Crystal	Symmetry	Case	Functional	D(E) averaged from about 0.2 eV below to about 0.2 eV above EF [states/eV per atom]	Spin polarization around the Fermi energy [%]	Maximum site-projected spin moment [μB]
Co₃Al₂Ge	Cmmm	constrained to the Co₃Ga₂Ge lattice	DFT-HSE06	0.263	2.42	0.996